We ran r2SCAN+rVV10 on the reaction HCl(g) → Cl* + H* (dissociative adsorption) at the two atoms of one dimer (bare As and bare As) on clean GaAs(001) with the β2(2×4) reconstruction (at a top dimer, A$_{cell}$ = 2.55 nm²) and found that its d_Cl-As (new bond, final state) is 2.34 angstrom and its d_H-As (new bond, final state) is 1.51 angstrom.